MACE-MPA-0 (machine-learned potential) gives FeCd3Se4 (P-42m, tetragonal) a volume per atom of 28.2 Å3/atom.

AM05 predicts that PdAlO2 (P63/mmc) has an electronic DOS in a window of about ±0.2 eV centered on the Fermi energy of 0.124 states/eV per atom.

MACE-MPA-0 (machine-learned potential) predicts that Al4N2PAs (R3m, rhombohedral) has a heat of formation of -0.72 eV/atom.

HSEsol predicts that Hf3WC4 (Pm-3m, cubic) has an electronic DOS in a window of about ±0.2 eV centered on the Fermi energy of 0.216 states/eV per atom.